Simulation summary

With DFT-PBEsol, we obtain for rhombohedral SnZn₂SiO₆ (R3) (under biaxial strain of +1.2% in the (11-20) plane) a static dielectric constant κ of 18.7.